Computed values

r2SCAN+rVV10 predicts that the band of the Hf-O stretch of O bonded to two Al and Hf (mixed with the Al-O stretch of O bonded to two Al and Hf; one mode per cell) at the reacting site after the step O-H* + HfCl4 → O-HfCl3* + HCl on hydroxylated α-Al2O3(0001) with a bridging OH density of 15.3 nm⁻² (in-plane cell area of 1.4 nm²) (remark: the product may have lower forms) has an avg. bond length (stretching bonds) of 1.979 Å, a bond-parallel Cartesian force constant k∥ between the two bonded atoms of 14.5 eV/Å² and a participation of the named motion in the band of 48 %.
PBEsol gives the band of the antisymmetric Hf-O stretch of O bonded to three Hf (mixed with the antisymmetric Hf-O stretch of O bonded to two Hf; skeletal bend at Hf bonded to seven O; one mode per cell) at the reacting site after the step (O)2HfCl2* + H2O → (O)2HfCl(OH)* + HCl (earlier: HfCl4 binds at O-H and loses Cl as HCl, then the grafted group loses Cl as HCl to another O-H) on HfO2(-111) (monoclinic, hydroxylated, terminal OH 2.3/nm², bridging OH 2.3/nm²) (in-plane cell area of 1.3 nm²) (remark: the product may have lower forms) an avg. bond length (stretching bonds) of 1.957 Å.
r2SCAN+rVV10 gives the band of the C-C stretch of CH3 bonded to C (one mode per cell) at the reacting site before the step Et* + H* → C2H6 (earlier: C2H6 dissociates at a bond to H) on bare Rh(111) (1.0 nm² cell) an avg. bond length (stretching bonds) of 1.517 Å, a bond-parallel Cartesian force constant k∥ between the two bonded atoms of 18.4 eV/Å² and a participation of the named motion in the band of 77 %.
rev-vdW-DF2 gives the band of the antisymmetric C-H stretch of CH3 bonded to N (the 2nd highest in wavenumber of 3 such; 7 modes per cell) at the reacting site after the step Ta(NMe2)5 → Ta(NMe2)4* + NMe2* on bare Ru(0001) (1.0 nm² cell) (remark: the product may have lower forms) an avg. bond length (stretching bonds) of 1.108 Å.